scandium trialuminide(243) (L12 structure, unreconstructed, vicinal to (111), lowest-energy edge termination in PBEsol at midway chemical potentials, whose least coordinated atom is Sc with 6 neighbours, with 0.33 more Sc atoms per period than the crystal and its terraces would have) was studied in LDA on rescaled PBEsol geometries (remark: not checked against measurements), where its work function equals 3.93 eV.
Within scalar-relativistic r2SCAN, a free pair of neutral carbon and zirconium atoms (lowest electronic state found, spin-unrestricted) is found to have an expectation value of S² (0.4 Å apart) of 2.05, an expectation value of S² (0.45 Å apart) of 2.01, an expectation value of S² (0.5 Å apart) of 1.00, an expectation value of S² (0.6 Å apart) of 1.00, an expectation value of S² (0.7 Å apart) of 2.00 and an expectation value of S² (0.8 Å apart) of 2.00.
Within RPBE-D3//r2SCAN+rVV10, TiCl4 adsorbed on bare rutile-phase GeO2(110) (coverage 0.93 per nm², reacted: split into TiCl3 (on Ge and O) and Cl (on Ge), 1 Ti-Cl bond opened) (remark: not checked against measurements; depends on the slab's thickness; other products may be lower) is found to have a reactive adsorption energy from the gas (negative if exothermic) of -1.36 eV.
Within r2SCAN+rVV10, α-PbO2-type TiO2 with 1 Y and 1 Ta both substituting for Ti per 16 formula units (lowest arrangement found, stress-free, space group P1) (remark: not checked against measurements; the α-PbO2-type cell's phonons weren't tested) is found to have a shortest lattice constant of 4.599 Å, a middle lattice constant of 4.935 Å, a longest lattice constant of 5.527 Å, a volume per formula unit of 31.35 Å³ and a largest displacement from an ideal site of 0.35 Å.
Ga_i in a-SiCN:H ([H] = 39 at.%) (charge +3, mean over cells' lowest sites) was studied in DFT (r2SCAN) (remark: the glass is a bond-switching model), where its Bader charge of Ga equals 1.54 e and its net spin moment equals 0 μB.
H_i point defect near the interface of a-HfO2 on a-In2O3 (6.8 Å into the amorphous In2O3 from interface 2, bonded to 1 O at charge +1, bonded to 2 In at charge -1, Fermi level at the VBM of amorphous In2O3, against H2 molecules) was studied in DFT (r2SCAN) (remark: one site in one model; its depth differs with its charge; not checked against measurements), where its formation energy (charge -1) equals 3.47 eV.
the reaction CH3C(C)OH* → CH2C(C)OH* + H* on Rh(211) was studied in r2SCAN+rVV10//rev-vdW-DF2 (remark: the same calculation in rev-vdW-DF2 missed its lab check; the slab's lower magnetic state isn't used), where its activation barrier from the adsorbed reactant equals 0.29 eV.
atomic O adsorbed on bare WC(0001), ending in W (coverage 1.14 per nm²) was studied in rev-vdW-DF2 (remark: the same calculation in r2SCAN+rVV10 missed its lab check), where its adsorption energy (negative if bound) equals -7.90 eV and its adsorption energy (against half a free O2 molecule) equals -4.81 eV.